DFT results

Crystal; Space group; System; Method; Remark; Energy relative to the R-3m order with 40% unlike pairs [meV/atom]
Lu4Sb2BiAs; R3m; R3m order with 30% unlike pairs; N12; doubtful: it includes the strain energy of another functional's geometry; 0.816
Bi2SrS4; R3m, no. 160; R3m ordered phase, 10% dissimilar pairs; LDA; doubtful: it includes the strain energy of another functional's geometry; 86.67
ordered Ca2AsCl0.5I0.5; R-3m, no. 166; R-3m ordered phase, 20% dissimilar pairs; GGA-PBEsol; -; 168.4
GeBi2Te4; R3m, no. 160; R3m ordered phase, 30% dissimilar pairs; GFN1-xTB (tight binding); -; -13.54
Ca4As2HBr; R3m, no. 160; R3m ordered phase, 30% dissimilar pairs; LDA; doubtful: it includes the strain energy of another functional's geometry; 109.8